DFT results

Formula & Space group & System & Theory & Remark & Result \\
\hline
Ga & Cmce & +0.5% biaxial strain in the (100) plane & SevenNet-0 (machine-learned potential) & doubtful: it relaxed to a cell whose proportions differ from the given one's by over 8% & E$_{strain}$ 0.078 meV atom⁻¹; mean in-plane stress σ$_∥$ (positive = tensile) 0.137 GPa \\
rocksalt sodium bromide & - & +1% axial strain in the [001] direction & PBEsol+D3(BJ) & - & E$_{strain}$ 0.402 meV atom⁻¹; uniaxial normal stress (compression negative) 0.525 GPa \\
Cu3Au-type Pt$_3$In & - & under biaxial strain of +1.6% in the (111) plane, other dimensions fixed & SevenNet-l3i5 (machine-learned potential) & - & E$_{strain}$ 10.55 meV atom⁻¹; mean in-plane stress σ$_∥$ (positive = tensile) 6.028 GPa \\
Al2 Ti1 & Cmmm & under biaxial strain of +1.5% in the (001) plane, other dimensions fixed & EAM (force field) & - & E$_{strain}$ 2.582 meV atom⁻¹; mean in-plane stress σ$_∥$ (positive = tensile) 1.548 GPa \\